Computed values

compound	symmetry	case	theory	remark	result
wurtzite-derived MgGeN2	-	-	r²SCAN	signs depend on the cell's orientation	ionic contribution to the Pockels coefficient r33 1.14 pm/V; ionic contribution to the Pockels coefficient r23 -0.64 pm/V; ionic contribution to the Pockels coefficient r13 -0.57 pm/V; ionic contribution to the Pockels coefficient r51 -0.47 pm/V; ionic contribution to the Pockels coefficient r42 -0.41 pm/V
monoclinic Mg4SrBa3F16	No. 8	at 300 K	r²SCAN	-	lattice contribution to the thermal conductivity parallel to a 1.1 W/mK; b-axis lattice thermal conductivity 1.4 W/mK; lattice thermal conductivity along the c axis 1.3 W/mK
rhombohedral Ag2GeTeO6	No. 146	-	r²SCAN	-	average second-order on-site IFC of Ag atoms 49 N/m; average second-order on-site IFC of Ge atoms 403 N/m; average second-order on-site IFC of Te atoms 710 N/m; average second-order on-site IFC of O atoms 233 N/m
SrAg(SeO3)2	C2/c	at 300 K	r²SCAN	-	median phonon MFP for thermal transport 16 nm; median group velocity of heat-carrying phonons 1.9 km s⁻¹; median relaxation time τ of the heat carriers 6.8 ps